Calculated properties

freestanding (01-12)-oriented α-Ga2O3 (corundum structure, R-3c) film 8 cation layers thick, Miller indices referred to a 5.0 × 5.0 × 13.4 Å cell, 3 H2O adsorbed per 27 Å² surface cell on each side | LDA on r²SCAN+rVV10 geometries (remark: the same calculation in r2SCAN+rVV10 missed its lab check) | surface formation energy (mean of both faces, relative to the crystal and free H2O at 0 K) -1.24 J m⁻² | reaction energy per H2O taken up by the bare film (negative if exothermic) -1.571 eV
a free-standing (001) film of 6 cation layers cut from antipolar orthorhombic (Pbca) HfO2, indexed on a 10.0 × 5.2 × 5.0 Å cell, bare | r²SCAN on r²SCAN+rVV10 geometries (remark: not checked against measurements) | surface formation energy (mean of both faces) 1.93 J m⁻² | ΔE_tot w.r.t. the bulk P21/c phase 565.1 meV per cation | parent-crystal ΔE vs. bulk monoclinic (P21/c) 44.1 meV per cation | magnitude of the vacuum-level step across the film 0.00 eV